Relaxed structures from a DFT study of one F atom on free-standing graphene with a single C vacancy whose 3 rim atoms are replaced by N

They can include metastable forms, forms that only their symmetry keeps from distorting, and reference structures, such as a clean host or a free molecule. Many lattices were held, and may come from another functional. Learned potentials proposed many of the starting structures, and made any amorphous part.

A sheet (68 C, 1 F and 3 N atoms), relaxed in r2SCAN+rVV10:
72
Lattice="14.7365 0 0 -7.3683 12.7622 0 0 0 14" pbc="T T F"
N 6.075 12.017 5.883
C 9.837 1.412 6.021
C 12.328 1.396 6.022
C 8.606 2.122 6.034
C 11.092 2.106 6.011
C 8.6 3.547 6.024
C 11.065 3.537 6.01
C -2.458 4.258 6.012
C 7.373 4.258 6.041
C 9.83 4.25 6.006
C -2.458 5.676 5.996
C -0.002 5.683 6.043
C 7.37 5.677 6.024
C 9.823 5.673 5.998
C -3.685 6.382 5.989
C -1.232 6.385 6.008
C 6.141 6.393 6.034
C 8.594 6.39 6.006
C -3.683 7.797 5.996
C -1.23 7.799 6.008
C 1.225 7.798 6.039
C 6.141 7.816 6.021
C 8.594 7.817 6.011
C -4.911 8.506 6.013
C -2.455 8.504 6.008
C -0.002 8.508 6.025
C 2.45 8.505 6.046
C 4.907 8.508 6.04
C 7.368 8.555 6.013
C -2.448 9.92 6.043
C -0.003 9.925 6.04
C 2.442 9.919 6.039
C 4.895 9.927 6.029
C 7.371 9.981 6.024
C 1.222 10.632 6.046
C 3.671 10.628 6.03
C 6.099 10.686 5.979
C 3.674 12.04 6.03
C 4.935 12.702 5.979
C 2.453 12.759 6.041
C 7.368 0.002 6.075
C 7.37 1.419 6.069
C -1.184 2.145 6.115
C 6.134 2.129 6.105
C 6.138 3.544 6.086
C -1.228 3.56 6.062
C 4.91 4.248 6.106
C -0.004 4.269 6.082
C 2.454 5.665 6.096
C 4.913 5.675 6.069
C 1.225 6.38 6.058
C 3.685 6.38 6.075
C 3.683 7.795 6.054
C -4.9 9.921 6.063
C -3.674 10.625 6.082
C -1.231 10.633 6.058
C -6.103 10.666 6.118
C -1.236 12.056 6.096
C 1.222 12.056 6.054
C 4.895 1.425 6.186
C 3.68 3.528 6.187
C 1.215 3.563 6.162
C 2.448 4.257 6.16
C -3.675 12.034 6.162
C -2.458 12.754 6.16
N -0.006 1.508 6.301
C 3.679 2.124 6.276
C 1.13 2.152 6.309
N -6.065 12.004 6.306
C -4.939 12.666 6.312
C 2.405 1.389 6.651
F 2.427 1.406 8.117

A sheet (68 C, 1 F and 3 N atoms, net moment 2 μB), relaxed in r2SCAN+rVV10:
72
Lattice="14.7365 0 0 -7.3683 12.7622 0 0 0 14" pbc="T T F"
N 6.047 12.007 5.954
C 7.369 9.968 6.144
C -2.457 4.267 6.237
C 9.829 4.251 6.24
C -2.458 5.683 6.206
C -0.001 5.691 6.234
C 7.366 5.672 6.232
C 9.823 5.674 6.21
C -3.686 6.385 6.193
C -1.229 6.39 6.206
C 1.229 6.39 6.239
C 6.14 6.385 6.24
C 8.592 6.388 6.208
C -3.684 7.8 6.176
C -1.227 7.806 6.194
C 1.23 7.805 6.23
C 6.145 7.809 6.226
C 8.592 7.809 6.187
C -4.91 8.506 6.171
C -2.454 8.51 6.181
C 0 8.513 6.211
C 2.457 8.51 6.247
C 7.367 8.541 6.184
C -4.896 9.919 6.179
C -2.448 9.922 6.191
C 0 9.928 6.219
C -3.676 10.628 6.193
C -1.226 10.635 6.212
C 1.228 10.637 6.245
C -6.103 10.672 6.182
C 6.127 10.678 6.167
N -6.095 11.998 6.245
C -3.687 12.039 6.222
C -1.23 12.053 6.235
C -2.464 12.757 6.244
C 2.394 1.385 6.323
C 4.889 1.409 6.271
C 7.364 1.415 6.271
C 9.838 1.417 6.311
C 3.632 2.099 6.297
C 6.127 2.118 6.272
C 8.609 2.12 6.282
C 11.094 2.115 6.313
C 3.664 3.531 6.292
C 6.133 3.54 6.271
C 8.599 3.543 6.261
C 11.063 3.544 6.257
C -1.226 3.577 6.27
C 1.213 3.56 6.299
C 4.9 4.244 6.276
C 7.366 4.25 6.254
C -0.003 4.277 6.268
C 2.447 4.255 6.281
C 2.454 5.676 6.259
C 4.909 5.669 6.263
C 3.684 6.384 6.261
C 3.685 7.803 6.262
C 4.918 8.518 6.266
C 2.452 9.926 6.252
C 4.913 9.928 6.292
C 3.675 10.637 6.285
C 3.665 12.032 6.327
C 1.229 12.051 6.264
C -4.951 12.7 6.26
C -0.002 12.761 6.256
C 2.465 12.754 6.306
C 12.327 1.431 6.374
C 1.15 2.132 6.363
C -1.183 2.16 6.362
N -0.022 1.497 6.452
C 4.982 12.704 6.585
F 5.154 12.566 8.046

A sheet (68 C, 1 F and 3 N atoms), relaxed in r2SCAN+rVV10:
72
Lattice="14.7365 0 0 -7.3683 12.7622 0 0 0 14" pbc="T T F"
C 4.918 0.002 6.17
C 7.377 0.008 6.177
C 9.835 0.012 6.227
C 2.408 1.391 6.171
C 4.9 1.415 6.162
C 7.372 1.425 6.187
C 1.168 2.141 6.193
C 3.644 2.105 6.159
C 6.134 2.127 6.174
C 8.606 2.135 6.221
C 3.675 3.537 6.162
C 6.142 3.547 6.185
C 8.603 3.549 6.229
C 1.227 3.564 6.186
C 0.008 4.278 6.211
C 2.46 4.261 6.169
C 4.909 4.25 6.174
C 7.371 4.257 6.212
C 9.837 4.256 6.247
C -2.446 5.682 6.238
C 0.011 5.694 6.196
C 2.467 5.68 6.169
C 4.919 5.673 6.186
C 7.374 5.677 6.229
C 9.834 5.678 6.245
C -3.675 6.387 6.242
C -1.215 6.394 6.212
C 1.241 6.395 6.176
C 3.694 6.387 6.176
C 6.15 6.387 6.22
C 8.603 6.393 6.247
C -3.671 7.803 6.238
C -1.211 7.809 6.199
C 1.245 7.81 6.177
C 3.697 7.806 6.189
C -2.44 8.515 6.212
C 0.015 8.518 6.182
C 2.472 8.516 6.189
C 4.927 8.513 6.225
C -2.433 9.926 6.196
C 0.016 9.936 6.177
C 2.471 9.936 6.212
C -3.661 10.632 6.211
C -1.211 10.642 6.176
C 1.241 10.647 6.19
N -6.073 12.004 6.249
C -3.67 12.044 6.188
C -1.217 12.059 6.17
C 1.239 12.062 6.191
C -4.932 12.706 6.193
C 9.844 1.426 6.253
N -0.009 1.504 6.253
C 11.085 2.122 6.297
C -1.16 2.157 6.302
C 11.067 3.547 6.27
C -1.216 3.575 6.258
C -2.447 4.27 6.261
C 6.156 7.813 6.251
C 8.605 7.812 6.27
C -4.895 8.51 6.261
C 7.38 8.541 6.296
C -4.881 9.922 6.257
C 4.92 9.929 6.285
C 3.689 10.64 6.269
C -6.082 10.681 6.3
C 3.689 12.059 6.285
C 12.326 1.408 6.359
C 7.382 9.97 6.359
C 6.134 10.634 6.412
C 4.908 12.76 6.411
N 6.058 12.006 6.589
F 6.676 12.363 7.841
